First-principles data

We ran HSE06 on r²SCAN geometries on an O atom (bonded to 2 In, 1 Ga and 1 Zn; 3.18 Å from the defect) at an O vacancy holding one H (charge -1; as H on metal; the missing O was bonded to 2 In, 1 Ga and 1 Zn; nearest metals Ga at 1.8 Å, Zn at 1.9 Å, In at 2.3 Å, In at 3.5 Å and In at 3.6 Å) in InGaZnO₄ quenched into the amorphous state at 270 K ps⁻¹ (remark: such values missed their lab check; a learned potential made the glass; metals trap two of the electrons, and in HSE06 such forms are almost never as stable as charge +1; includes a lasting rearrangement of the glass) and found that its nuclear quadrupole coupling constant C_Q of ¹⁷O is 0.94 MHz.